## a-Si3N4 surface bearing 4.3 NH2 groups and 4.3 NH groups per nm², reaction Mo(CO)6 → Mo(CO)5* + CO at a full inhibitor layer of acetylacetone (enol) (bound by Hacac + NH2* → C5H7O2* + NH3; 3.4 per nm²), less one molecule per cell,, 1.16 nm² supercell, gas pressure 10 Pa
transition-state theory on ωB97M-V//r2SCAN+rVV10 results
remark: not checked against measurements; from a constrained structure, not a true saddle; its edge-sharing tetrahedra may be unusually reactive; one patch of a glass that a learned potential made; the slab has a lower form; with estimated vibrations
log10 of the rate constant of the reaction from the adsorbed state in s⁻¹ (250 °C): -5.8

## non-crystalline Ta2O5 with 4.7 surface OH groups per square nanometer, reaction O-[C3H9Si]* + MoCl5 → O-MoCl4* + [C3H9Si]Cl at a full inhibitor layer of (dimethylamino)trimethylsilane (bound by SiMe3(NMe2) + H* → SiC3H9* + C2H7N; 3.9 per nm²), less one molecule per cell,, 1.27 nm² supercell, gas pressure 10 Pa
transition-state theory on rev-vdW-DF2//r2SCAN+rVV10 results
remark: not checked against measurements; one patch of a glass that a learned potential made; the slab has a lower form; with estimated vibrations
log10 of the rate constant of the reaction from the adsorbed state in s⁻¹ (400 °C): -5.9

## non-crystalline SiO2 with 4.1 surface OH groups per square nanometer, reaction O-[C3H9Si]* + HfCp(NMe2)3 → O-Hf(C5H5)(NMe2)2* + [C3H9Si]NMe2 (HfCp(NMe2)3 = (cyclopentadienyl)tris(dimethylamido)hafnium) at a full inhibitor layer of (dimethylamino)trimethylsilane (bound by SiMe3(NMe2) + H* → SiC3H9* + C2H7N; 2.8 per nm²), 1.45 nm² supercell, gas pressure 10 Pa
transition-state theory on ωB97M-V//r2SCAN+rVV10 results
remark: not checked against measurements; an unconfirmed saddle; one patch of a glass that a learned potential made; the slab has a lower form; with estimated vibrations
log10 of the rate constant of the reaction from the adsorbed state in s⁻¹ (250 °C): -14.9

## bare W(110), reaction HfCp2Me2 → Hf(C5H5)2Me* + Me* (HfCp2Me2 = bis(cyclopentadienyl)dimethylhafnium) at a full inhibitor layer of acetylacetone (enol) (bound by Hacac → C5H7O2* + ½ H2; 2.7 per nm²), 1.48 nm² cell, gas at 10 Pa
transition-state theory on rev-vdW-DF2//r2SCAN+rVV10 results
remark: not checked against measurements; from a constrained structure, not a true saddle; the inhibitors move aside, over an unknown barrier; with estimated vibrations
log10 of the rate constant of the reaction from the adsorbed state in s⁻¹ (250 °C): -12.6

## bare Mo(110), reaction [C4H9S]* + SiH3(NiPr2) → NiPr2* + [C4H9S]SiH3 (SiH3(NiPr2) = (diisopropylamino)silane) at a full inhibitor layer of butanethiol (bound by BuSH → C4H9S* + ½ H2; 5.9 per nm²), 1.54 nm² cell, gas at 10 Pa
transition-state theory on optB88-vdW//r2SCAN+rVV10 results
remark: not checked against measurements; from a constrained structure, not a true saddle; with estimated vibrations
log10 of the rate constant of the reaction from the adsorbed state in s⁻¹ (250 °C): -64.6

## non-crystalline Al2O3 with 7.2 surface OH groups per square nanometer, reaction SiMe3(NEt2) → SiMe3* + NEt2* (SiMe3(NEt2) = (diethylamino)trimethylsilane), 1.11 nm² supercell, gas pressure 10 Pa
transition-state theory on optB88-vdW//r2SCAN+rVV10 results
remark: r2SCAN+rVV10 missed its lab check on sticking probabilities; one patch of a glass that a learned potential made; the slab has a lower form; with estimated vibrations
log10 of the rate constant of the reaction from the adsorbed state in s⁻¹ (250 °C): -5.0

## pristine (100) surface of TiN, reaction Mo(NMe2)4 → Mo(NMe2)3* + NMe2* (Mo(NMe2)4 = tetrakis(dimethylamido)molybdenum), 1.16 nm² supercell, gas pressure 10 Pa
transition-state theory on optB88-vdW//r2SCAN+rVV10 results
remark: r2SCAN+rVV10 missed its lab check on sticking probabilities; a higher saddle may lie on the way; a structure isn't fully relaxed; crowded by its periodic images; the path was followed in a higher electronic state; with estimated vibrations
log10 of the rate constant of the reaction from the adsorbed state in s⁻¹ (250 °C): 5.5

## hydroxylated monoclinic ZrO2 (-111) surface with a bridging OH density of 4.5 nm⁻², reaction O-H* + Hf(NMe2)4 → O-Hf(NMe2)3* + HNMe2 (Hf(NMe2)4 = tetrakis(dimethylamido)hafnium) at a full inhibitor layer of butylphosphonic acid (bound by BuPO3H2 + OH* → PC4H10O3* + H2O; 4.5 per nm²), 1.33 nm² supercell, gas pressure 10 Pa
transition-state theory on optB88-vdW//r2SCAN+rVV10 results
remark: not checked against measurements; from a constrained structure, not a true saddle; the reference layer relaxed to a lower form; with estimated vibrations
log10 of the rate constant of the reaction from the adsorbed state in s⁻¹ (250 °C): -102.5

## bare Cu(111) surface, reaction [C2H5O]* + Ru(EtCp)2 → EtCp* + [C2H5O]Ru(EtCp) (Ru(EtCp)2 = bis(ethylcyclopentadienyl)ruthenium) at a full inhibitor layer of ethanol (bound by EtOH → C2H5O* + ½ H2; 4.7 per nm²), 1.48 nm² supercell, gas pressure 10 Pa
transition-state theory on optB88-vdW//r2SCAN+rVV10 results
remark: not checked against measurements; from a constrained structure, not a true saddle; with estimated vibrations
log10 of the rate constant of the reaction from the adsorbed state in s⁻¹ (250 °C): -5.5

## non-crystalline InGaZnO4 with 6.9 surface OH groups per square nanometer, reaction HfCl4 → HfCl3* + Cl* at a full inhibitor layer of butanethiol (bound by BuSH + OH* → C4H9S* + H2O; 5.2 per nm²), 1.16 nm² supercell, gas pressure 10 Pa
transition-state theory on optB88-vdW//r2SCAN+rVV10 results
remark: not checked against measurements; a surface atom is drawn up, over an unknown barrier; from a constrained structure, not a true saddle; one patch of a glass that a learned potential made; the slab has a lower form; the top may be a constrained point on the way into the layer; with estimated vibrations
log10 of the rate constant of the reaction from the adsorbed state in s⁻¹ (250 °C): 1.8

## non-crystalline TiO2 with 4.1 surface OH groups per square nanometer, reaction RuCpEt(CO)2 → Ru(C5H5)Et(CO)* + CO (RuCpEt(CO)2 = dicarbonyl(cyclopentadienyl)(ethyl)ruthenium), 1.46 nm² supercell, gas pressure 10 Pa
transition-state theory on HSE06-D3(BJ)//r2SCAN+rVV10 results
remark: r2SCAN+rVV10 missed its lab check on sticking probabilities; one patch of a glass that a learned potential made; with estimated vibrations
log10 of the rate constant of the reaction from the adsorbed state in s⁻¹ (250 °C): -8.4

## bare Ru(0001) surface, reaction HfCp(NMe2)3 → Hf(C5H5)(NMe2)2* + NMe2* (HfCp(NMe2)3 = (cyclopentadienyl)tris(dimethylamido)hafnium) at a full inhibitor layer of methanesulfonic acid (bound by MeSO3H → CH3SO3* + ½ H2; 5.7 per nm²), less one molecule per cell,, 1.57 nm² supercell, gas pressure 10 Pa
transition-state theory on optB88-vdW//r2SCAN+rVV10 results
remark: not checked against measurements; a structure isn't fully relaxed; from a constrained structure, not a true saddle; the inhibitors move aside, over an unknown barrier; with estimated vibrations
log10 of the rate constant of the reaction from the adsorbed state in s⁻¹ (250 °C): -25.5

## amorphous WO3 with 4.1 OH per nm² (a model of tungsten's native oxide), reaction O-H* + Hf(NMe2)4 → O-Hf(NMe2)3* + HNMe2 (with further changes of bonds; Hf(NMe2)4 = tetrakis(dimethylamido)hafnium), 1.46 nm² cell, gas at 10 Pa
transition-state theory on HSE06-D3(BJ)//r2SCAN+rVV10 results
remark: r2SCAN+rVV10 missed its lab check on sticking probabilities; an upper limit; from a constrained structure, not a true saddle; one patch of a glass that a learned potential made; with estimated vibrations
log10 of the rate constant of the reaction from the adsorbed state in s⁻¹ (250 °C): 6.7

## clean (001) surface of C54-TiSi2, reaction Ru(cymene)(chd) → Ru(cymene)* + chd* (with further changes of bonds; Ru(cymene)(chd) = (1,3-cyclohexadiene)(p-cymene)ruthenium), 1.57 nm² supercell, gas pressure 10 Pa
transition-state theory on optB88-vdW//r2SCAN+rVV10 results
remark: r2SCAN+rVV10 missed its lab check on sticking probabilities; a higher saddle may lie on the way; the adsorbed molecule has a nearly broken bond; the slab has a lower form; with estimated vibrations
log10 of the rate constant of the reaction from the adsorbed state in s⁻¹ (250 °C): 9.2

## non-crystalline HfO2 with 6.7 surface OH groups per square nanometer, reaction O-H* + HfCp2Me2 → O-Hf(C5H5)Me2* + CpH (HfCp2Me2 = bis(cyclopentadienyl)dimethylhafnium) at a full inhibitor layer of butanethiol (bound by BuSH + OH* → C4H9S* + H2O; 3.3 per nm²), 1.19 nm² supercell, gas pressure 10 Pa
transition-state theory on optB88-vdW//r2SCAN+rVV10 results
remark: not checked against measurements; a surface atom is drawn up, over an unknown barrier; an unconfirmed saddle; one patch of a glass that a learned potential made; with estimated vibrations
log10 of the rate constant of the reaction from the adsorbed state in s⁻¹ (250 °C): -14.2